Relaxed structures from a DFT study of Mg on Si's site next to O on C's site in SiC (P63mc); 4H polytype, on the hexagonal site of C and the quasi-cubic site of Si

They can include metastable forms, forms that only their symmetry keeps from distorting, and reference structures, such as a clean host or a free molecule. Many lattices were held, and may come from another functional. Learned potentials proposed many of the starting structures, and made any amorphous part.

A supercell with the defect (79 C, 1 Mg, 1 O and 79 Si atoms, charge +1, net moment 1 μB), relaxed in HSE06:
160
Lattice="-6.1558 10.6622 0 7.6948 -2.6655 -10.0772 -12.3116 -5.3311 0" pbc="T T T"
Si -4.612 -7.993 -10.075
Si -6.161 -5.316 -10.073
Si -3.092 -5.33 -10.076
Si 4.617 -2.619 -10.059
Si -9.221 -0.003 -10.074
Si -6.165 -0.017 -10.075
Si -3.079 -0.024 -10.069
Si 0.004 -0.005 -10.075
Si -4.691 2.59 -10.067
Si -1.476 2.592 -10.061
Si 1.539 2.661 -10.075
Si 0.036 5.33 -10.049
C -6.157 -5.328 -8.182
C -3.08 -5.332 -8.185
C -7.696 -2.664 -8.186
C -4.618 -2.667 -8.186
C -1.539 -2.668 -8.188
C 1.542 -2.665 -8.191
C 4.618 -2.659 -8.178
C -9.229 0.001 -8.187
C -6.15 0 -8.187
C -3.078 -0.004 -8.185
C -0.002 0.003 -8.189
C 3.076 0.002 -8.188
C -10.77 2.667 -8.187
C -7.688 2.67 -8.193
C -4.593 2.678 -8.218
C -1.557 2.676 -8.211
C 1.534 2.67 -8.191
C -6.152 5.332 -8.192
C 0.007 5.33 -8.174
C -3.055 5.328 -8.046
Si -4.618 -6.219 -7.559
Si -6.157 -3.553 -7.556
Si -3.078 -3.555 -7.56
Si 0.007 -3.554 -7.563
Si -7.695 -0.888 -7.556
Si -4.617 -0.897 -7.553
Si -1.536 -0.894 -7.559
Si 1.539 -0.894 -7.56
Si 4.614 -0.884 -7.553
Si -9.231 1.778 -7.559
Si -6.156 1.779 -7.566
Si -3.078 1.77 -7.558
Si 0.002 1.775 -7.56
Si 3.074 1.776 -7.56
Si -7.69 4.449 -7.562
Si -4.6 4.465 -7.55
Si 0 7.112 -7.554
Si 1.545 4.445 -7.549
Si -1.545 4.458 -7.531
Si -3.078 7.097 -7.547
C -7.697 -6.218 -5.655
C -9.24 -3.555 -5.669
C -6.156 -3.555 -5.654
C -3.08 -3.556 -5.657
C -10.768 -0.889 -5.659
C -7.693 -0.888 -5.665
C -4.616 -0.896 -5.652
C -1.54 -0.889 -5.666
C 1.536 -0.887 -5.663
C -12.313 1.775 -5.658
C -9.231 1.776 -5.664
C -6.15 1.781 -5.678
C -3.079 1.782 -5.67
C -0.007 1.778 -5.669
C -10.775 4.439 -5.66
C -7.696 4.443 -5.663
C -4.629 4.435 -5.652
C -6.152 7.106 -5.666
C -1.522 4.432 -5.639
C -3.078 7.122 -5.645
Si -6.158 -5.334 -5.053
Si -1.53 -2.667 -5.054
Si -3.076 0.006 -5.05
Si -9.232 5.327 -5.056
Si -3.076 5.332 -5.05
Si -7.704 -2.665 -5.048
Si -4.616 -2.672 -5.034
Si -12.306 -0.003 -5.03
Si -9.23 -0.001 -5.038
Si -6.156 0.006 -5.047
Si 0 0.001 -5.043
Si 3.073 0.002 -5.042
Si -10.772 2.659 -5.044
Si -7.691 2.665 -5.047
Si -4.618 2.669 -5.037
Si -1.537 2.667 -5.031
Si 1.536 2.667 -5.042
Si -6.154 5.331 -5.04
Si -4.614 8 -5.037
Si -1.541 7.996 -5.036
C -10.779 -2.668 -3.153
C -7.706 -2.672 -3.169
C -6.154 0.009 -3.17
C -3.08 0.012 -3.166
C -0.002 0 -3.15
C -7.692 2.663 -3.156
C -3.08 5.33 -3.152
C -7.685 7.992 -3.165
C -9.233 -5.333 -3.149
C -4.621 -2.684 -3.085
C -12.31 -0.001 -3.142
C -9.232 -0.003 -3.148
C -13.849 2.662 -3.146
C -10.771 2.658 -3.15
C -4.618 2.665 -3.149
C -1.543 2.663 -3.146
C -12.312 5.32 -3.137
C -9.233 5.321 -3.14
C -6.16 5.332 -3.147
C -4.616 7.997 -3.147
Si -3.047 -1.755 -2.553
Si -10.772 6.179 -2.617
Si -10.774 -4.441 -2.523
Si -7.702 -4.435 -2.534
Si -12.315 -1.779 -2.519
Si -9.241 -1.781 -2.519
Si -6.2 -1.752 -2.512
Si -13.853 0.882 -2.521
Si -10.771 0.879 -2.518
Si -7.693 0.887 -2.519
Si -4.621 0.89 -2.524
Si -1.537 0.892 -2.52
Si -12.312 3.531 -2.528
Si -9.229 3.532 -2.531
Si -15.388 3.552 -2.521
Si -6.154 3.553 -2.523
Si -3.08 3.555 -2.52
Si -7.688 6.225 -2.534
Si -4.614 6.22 -2.523
Si -6.148 8.887 -2.524
C -6.305 -1.687 -0.697
C -2.86 -1.647 -0.701
O -10.767 5.995 -0.716
C -10.763 -4.441 -0.625
C -12.318 -1.776 -0.622
C -9.264 -1.784 -0.624
C -13.855 0.884 -0.623
C -10.776 0.884 -0.622
C -7.71 0.915 -0.624
C -4.622 0.895 -0.627
C -1.523 0.909 -0.623
C -12.305 3.538 -0.629
C -9.244 3.546 -0.63
C -15.379 3.556 -0.623
C -6.162 3.56 -0.625
C -3.084 3.558 -0.622
C -13.815 6.229 -0.636
C -7.733 6.226 -0.631
C -4.626 6.222 -0.624
C -6.133 8.887 -0.625
Si -7.703 -2.634 -0.008
Si -12.317 -0.004 0
Si -9.235 -0.005 -0.003
Si -6.176 0 -0.011
Si -4.622 2.668 -0.001
Si -15.387 5.33 -0.001
Si -3.085 5.328 0.001
Mg -10.794 7.973 -0.042
